Calculated properties

A vacancy on the boron sublattice adjacent to hydrogen at an interstitial site in c-boron nitride (charge 0, spin 1, about C3v symmetry, nucleus: N with 3 B at 1.51 to 1.53 Å, with the most spin, mean of 3 alike) was studied in r2SCAN on HSE06 geometries, where its ¹⁴N NQCC equals 1.46 MHz and its local spin population from Voronoi analysis equals 0.491 electrons.

Within r2SCAN on HSE06 geometries, tantalum incorporated on the aluminum sublattice in aluminum nitride (charge -1, spin 3/2, about Cs symmetry, nucleus: N with 4 Al at 1.85 to 1.91 Å, 3.53 Å from the atom with the most spin) (remark: sensitive to the k-mesh) is found to have a ¹⁴N NQCC of -0.26 MHz and a local spin population from Voronoi analysis of 0.079 electrons.

In on Ga's site next to Li on Ga's site in wurtzite GaN (space group P63mc) (charge 0, spin 1, about C1 symmetry, nucleus: N with 3 Ga at 1.94 to 1.96 Å and 1 Li at 2.26 Å, with the most spin) was studied in r2SCAN on HSE06 geometries, where its ¹⁴N NQCC equals 3.10 MHz and its local spin population from Voronoi analysis equals 0.631 electrons.

Silver at an interstitial site in beta-silicon nitride (charge -2, spin 1/2, about Cs symmetry, nucleus: N with 4 Si at 1.75 to 1.93 Å, 1.92 Å from the atom with the most spin) was studied in r2SCAN on HSE06 geometries (remark: this charge is never the stable one), where its ¹⁴N NQCC equals -0.99 MHz and its local spin population from Voronoi analysis equals 0.092 electrons.